Simulation summary

Task: estimate the PBE0-D3(BJ) result for the gas-phase reaction ZrCl(NMe2)3 → ZrCl(NMe2)2 + NMe2.
Answer: Zr-N bond length to the leaving ligand in the reactant 2.021 Å, total Wiberg-Mayer bond order to the dissociating ligand 1.03, relaxed bond force constant k<sub>relaxed</sub> for the bond that dissociates 305 N/m, atoms-in-molecules (AIM) charge on the leaving ligand in the reactant -0.55 e and vertical electronic dissociation energy (unrelaxed fragments) 402 kJ/mol

Task: estimate the HSE06-D3(BJ)//r2SCAN+rVV10 result for the reaction Ga(OCH3)* + F* + Si(CH3)3(OCH3)(g) → Ga(OCH3)2* + SiF(CH3)3(g) at a top Ga atom (originally bonded to 5 F) on GaF3(01-12) at its fivefold site (2.01 nm² cell) (remark: not checked against measurements; a state may be metastable).
Answer: reaction energy of ligand uptake -0.25 eV